DFT results

compound & symmetry & system & theory & remark & result \\
\hline
gaseous MoO2F & - & name: fluorodioxomolybdenum & ωB97M-V//ωB97X-D3(BJ) & - & positive-ion energy change on relaxing from the neutral's geometry -0.32 eV; negative-ion energy change on relaxing from the neutral's geometry -0.20 eV \\
monoclinic (P21/c) HfO2 with La on 3.12% of the cation sites, Sc on 3.12% of the cation sites and compensating vacancies on 1.56% of the O sites & - & stress-free, one quasi-random Hf30LaScO63 cell & PBEsol & not checked against measurements & total energy relative to the ferroelectric orthorhombic phase (Pca21) -45.3 meV per formula unit \\
t-HfO$_2$:Ba (P42/nmc) with 3.12% Ba on the cation sublattice and 1.56% charge-compensating V_O on the O sublattice & - & clamped to the polar phase's (001) plane at -2% biaxial strain, in its own lowest orientation, one quasi-random Hf31BaO63 cell & HSE06 on r2SCAN+rVV10 geometries & not checked against measurements; the tetragonal cell is distorted, and is tetragonal only on average & shift of the highest occupied level from its position in the polar Pca2_1 film, using anion alignment 0.01 eV; ΔE$_C$ relative to the polar Pca21 film (aligned at the anions) 0.16 eV \\
polar o-phase (Pca21) HfO$_2$ (011) film with 8 layers of metal ions and vacuum on both sides & - & polar axis c, 1×2 cell, with 1 × (F⁻ added on the positive face and O replaced by F on the negative face) per 74 Å² cell & PBEsol on r2SCAN+rVV10 geometries & not checked against measurements; includes the effect of the field from its faces' net charge; rough, as the bare film leaves this phase & surface charge-pair formation energy E$_f$ with respect to the clean film (per pair, HF in, H$_2$O out, favorable if negative) -0.756 eV \\
bare Ru(0001) surface & - & surface Ru atom (bonded to 9 Ru, and to C and Ru of the adsorbate; 0.1 Å above the adsorbate-free surface's top heavy atom; one of 2 alike) beside intact adsorbed RuCp2, coverage 0.99 per nm² & r2SCAN ΔSCF on r2SCAN+rVV10 geometries & its lab check passed, but had no case like this; partly dissociated, with a bond stretched by over 18%; at best metastable, as a reacted form is lower & Ru 3d5/2 core-electron binding energy (CEBE) from E$_F$ on a scale anchored to one measured line 279.77 eV; ΔBE(Ru 3d5/2) vs. the substrate peak -0.23 eV; initial-state contribution to the substrate-referenced ruthenium 3d5/2 binding-energy shift -0.23 eV; Ru 3d5/2 final-state shift vs. the substrate line 0.00 eV \\
N at the Σ11(113)[1$\bar{1}$0] STGB in bcc Mo & - & interstitial, 1.01 solute atoms per nm² & PBEsol + Landauer transport & the same calculation in r2SCAN missed its lab check on pure metals' clean boundaries; may not be converged & change in specific resistance relative to the clean grain boundary -0.026 fΩ m²; areal resistance 0.791 fΩ m²; electron reflection coefficient R (mean) 49.9 %; Landauer conductance per unit area 0.6312 ×10¹⁵ S/m² \\
pristine (001) facet of C54-type TiSi$_2$ & - & surface Ti atom (bonded to 8 Si, and to F of the adsorbate; 0.1 Å above the adsorbate-free surface's top heavy atom; one of 3 alike) beside reacted SF6 (split into F3S (on Si) and 3 × F (on Ti)), coverage 0.64 per nm² & r2SCAN ΔSCF on r2SCAN+rVV10 geometries & its lab check passed, but had no case like this; the thin slab distorts; the surface is metastable, as it has a lower form; other products may be lower & ΔBE(Ti 2p3/2) vs. the substrate peak 1.11 eV; initial-state contribution to the substrate-referenced titanium 2p3/2 binding-energy shift 1.30 eV; Ti 2p3/2 final-state shift vs. the substrate line -0.19 eV \\
N$_2$ as a molecular interstitial in an amorphous oxide with cation composition In:Ga = 1:1 & - & at a site beside a void where it rests at charge 0 as an N2 molecule, with N bonded to no metal, and N bonded to no metal, Fermi level at the conduction band minimum, against N2 gas & HISS & a learned potential made the glass; not checked against measurements; without dispersion; one site in one model & energy of formation for charge state 0 1.01 eV \\
excess Li atom in non-crystalline AlN & - & charge +1, mean over cells & r²SCAN & a learned potential made the glass & Bader charge on the lithium (Li) atom before migration 0.87 e; N↑ − N↓ in the initial state of migration 0 μ_B; nearest-neighbour distance of Li in the initial state of migration 1.90 Å; strain energy of the glass in the initial state of migration 0.66 eV \\
magnesium aluminium oxide spinel & - & Be$_\text{Al}$ defect & HSE06 & a lower state may be missing; a further charge may be stable; not checked against measurements & maximum stable charge state, q$_{max}$ 1 e; lowest thermodynamically stable charge state -1 e \\
orthorhombic Li$_2$Ga & Cmcm, No. 63 & r2SCAN structure, axes c < a < b & r2SCAN + spin-orbit coupling + Boltzmann transport with a constant mean free path & not checked against measurements & transverse Lorentz-force magnetoresistance Δρ/ρ (mean over three axes, B × MFP = 100 T nm) 1.3 %; transverse Lorentz-force magnetoresistance Δρ/ρ (mean over three axes, B × MFP = 1000 T nm) 25 %; orbital contribution to the longitudinal magnetoresistance at Bλ = 100 T nm, averaged over x, y and z 0.18 %; orbital contribution to the longitudinal magnetoresistance at Bλ = 1000 T nm, averaged over x, y and z 6.4 % \\
reaction Ti(CH3CH(CH3)O)* → Ti(CH3C(CH3)O)* + H* on Al-terminated γ-TiAl(110) & - & - & rev-vdW-DF2 & this method missed its lab check; the barrier may be too low, as DFT didn't follow the whole path & activation barrier relative to the adsorbed reactant 0.77 eV \\